We ran DFT (r2SCAN) on Zr4CuP in P4/mcc and found that its formation energy is -0.62 eV/atom. When AgLaS4Si in I-4 is calculated with r2SCAN+rVV10, the volume is 22.0 Å³/atom. When CsVN2 in Fd-3m is calculated with DFT (r2SCAN), the static dielectric constant is 55.3. We ran a calculation of effective masses (r2SCAN on HSE06+D3's structure, without spin-orbit coupling) on cadmium sulfide (CdS) in P63/mmc and found that its mean hole mass is 0.61 mₑ, its density-of-states mass of the electrons is 0.27 mₑ, its electron mass in the lightest direction is 0.21 mₑ, its electron mass in the heaviest direction is 0.51 mₑ, its electrons' distance to the next band at their edge is 0.21 eV and its density-of-states mass of the holes is 3.47 mₑ. In experiments on CdS (P63mc), the electron mass is 0.21 m_e (average weighted mass). In experiments on CdS (phase not stated), the hole mass is 0.8 m_e (weighted average).